Calculated properties

a single Au adatom on Ge(100)-(2×1), with one H on each dimer atom | r²SCAN+rVV10 (remark: the adatom is metastable, as it's lower once it enters or rearranges the surface) | distance to the nearest Ge atom (at its lowest site): 2.43 Å | height above the clean surface's outermost atom (at its lowest site): -0.09 Å | Bader charge (at its lowest site): -0.41 e | magnitude of its Hirshfeld spin moment (at its lowest site): 0.29 μB